Simulation summary

Task: estimate the r2SCAN meta-GGA result for Te_W^{0} (site 1 of 4) in TaW4S9Te [R3m] (45-atom cell, from the pure elements) (remark: doubtful: it includes the strain energy of another functional's geometry).
Answer: ΔEf 6.1 eV

Q: What does MS0 give for a (010) slab of Ca3YHf2As6 [C2/m] (17.8 Å film) (remark: doubtful: it includes the strain energy of another functional's geometry)?
A: The specific surface energy is 1.1 J m⁻².

Q: What does PBEsol+DMFT give for a (001) slab of VCr2 [I4/mmm] (12.9 Å film)?
A: The maximum PM-phase persistent d-shell moment is 2.204 μB and the largest equal-time local magnetic moment of any d shell is 2.957 μB.

Q: What does r2SCAN meta-GGA give for Au_Cu (14-fold site) in Ir3CoCu2Al6 [Pmm2] (1 in 8) (remark: doubtful: it includes the strain energy of another functional's geometry)?
A: The substitution energy E_sub is 0.2 eV.